First-principles data

Calculations on Sr4PdCu3 (space group Pmm2) with r²SCAN yield a bulk modulus K of 31 GPa. With r²SCAN+rVV10, we obtain for C12H11ClN2O (space group P21) a bulk modulus K of 11 GPa. Calculations on Sc4Bi2AsP (space group P2/m) with r²SCAN yield a bulk modulus K of 79 GPa. With r²SCAN+U, we obtain for Mg2FeAsO6 (space group R3) a bulk modulus K of 186 GPa.